DFT results

## YScInN3 (Imm2)
PET-OMat-S+D3(BJ) (machine-learned potential) results
remark: without LO-TO splitting
highest zone-center phonon: 538 cm⁻¹

## Sn2HfSiO8 (Cmmm)
B1WC results
calculated band gap: 3.80 eV

## orthorhombic PdSn
PBEsol+DMFT results
calculated band gap: 0.00 eV
experimental value: band gap = 0 eV (B31, a metal, no gap)

## zirconium tin sulfide ZrSn3S8 (R-3m)
PET-MAD-S 1.6 (machine-learned potential) results
bulk modulus: 44 GPa

## yttrium palladium silicide YPdSi2 (R-3m), in the YPdGe2 lattice
rSCAN results
density of states within about 0.2 eV of the Fermi level: 0.350 states/eV per atom
mean Fermi velocity: 6.392 10⁵ m/s

## GeSi3TaTi (C2)
optB88-vdW results
density of states within about 0.2 eV of the Fermi level: 0.272 states/eV per atom

## tin oxide SnO2 (P-3m1)
HSE06+D3(BJ) results
calculated smallest direct gap: 3.862 eV
experimental value: SnO2 (P42/mnm): band gap = 3.6 eV (0 K)

## europium manganese antimonide EuMn2Sb2 (P-3m1)
vdW-DF-cx+U results
remark: not the ground state
calculated band gap: 0.00 eV

## intermetallic Sr5Mg (P4/mmm)
DFT (LDA) results
density of states within about 0.2 eV of the Fermi level: 1.356 states/eV per atom

## Ca2OTe (P4/mmm)
DD-RSH-CAM results
calculated band gap: 2.99 eV

## Mo3S6Te2Zr (P3m1)
BEEF-vdW results
formation energy: -0.80 eV per atom

## sodium silver zirconium selenide NaAg3ZrSe4 (P-43m)
DFT-HSE06 results
lowest optical phonon at the zone centre (negative if imaginary): 37.58 cm⁻¹

## wurtzite ZnS (P63mc), +0.75% shear strain between [0001] and [1-100]
DFT-PBEsol results
energy relative to the unstrained cell: 0.099 meV/atom
shear stress: 0.214 GPa

## intermetallic TiNbAl4 (Amm2)
DFT-HSE06 results
density of states within about 0.2 eV of the Fermi level: 0.318 states/eV per atom

## intermetallic CoNiCuSn2 (P3m1), in the CoNiCuAl2 lattice
DFT-HSE06 results
density of states within about 0.2 eV of the Fermi level: 0.307 states/eV per atom

## Be2Cd2S3Se (R3m)
sX-LDA results
calculated band gap: 2.23 eV

## AgSb2 (P-3m1), on the lattice of CdSb2
DFT-HSE06 results
calculated band gap: 0.00 eV

## SSeSi2Zr2 (P4mm)
SCAN+rVV10 results
volume: 17.9 Å³ per atom

## H2LuO2Y (P-4m2)
MACE-MPA-0 (machine-learned potential) results
bulk modulus: 138 GPa

## aluminum gallium sulfide AlGa3S4 (C2)
DFT-PBEsol results
formation energy: -0.65 eV per atom

## intermetallic HfAu4Ga (Cmmm)
DFT-PBEsol results
lattice constant a: 4.898 Å
lattice constant b: 8.654 Å
lattice constant c: 4.892 Å
density: 16.59 g/cm³
mean distance to the nearest neighbour: 2.830 Å

## Hf2SnPtSe8 (P3m1), on the lattice of Hf2SnPtS8
DFT (LDA) results
calculated band gap: 0.00 eV

## BaFeO3 (Pm-3m), -2.25% biaxial strain in the (001) plane, other dimensions held
DFT-r2SCAN results
lowest optical phonon at the zone centre (negative if imaginary): 142.8 cm⁻¹

## BaBrTe (Immm)
PET-OMAD-S+D3(BJ) (machine-learned potential) results
remark: without LO-TO splitting
highest zone-center phonon: 139 cm⁻¹